First-principles data

| crystal | case | method | remark | result |
|---|---|---|---|---|
| amorphous Al2O3 with 7.2 OH per nm² | reaction Ru(PhEt)(Et-chd) → Ru(PhEt)* + Et-chd (Ru(PhEt)(Et-chd) = (1-ethyl-1,4-cyclohexadiene)(ethylbenzene)ruthenium), 1.11 nm² cell, gas at 10 Pa | transition-state theory on HSE06-D3(BJ)//r²SCAN+rVV10 | r2SCAN+rVV10 missed its lab check on sticking probabilities; a lower path may exist; an upper limit; from a constrained structure, not a true saddle; one patch of a glass that a learned potential made; the slab has a lower form; with estimated vibrations | log10 of the net rate per site in s⁻¹ at 150 °C, ignoring competing reactions -18.4 |
| aminated monoclinic HfO2(001) surface with 3.8 NH2 and 3.8 OH groups per nm² (all in bridging sites) | reaction N-H* + HfCl4 → N-HfCl3* + HCl at a full inhibitor layer of butanethiol (bound by BuSH + NH2* → C4H9S* + NH3; 3.8 per nm²), less one molecule per cell,, simulation cell cross-section 1.06 nm² | HSE06-D3(BJ)//r²SCAN+rVV10 | not checked against measurements; an unconfirmed saddle; the slab has a lower form | transition-state energy relative to the separated reactants -0.18 eV; activation barrier from the adsorbed state 2.26 eV; ΔE‡ shift of the TS level by the inhibitor (inhibited − uninhibited, best site on each) 1.00 eV |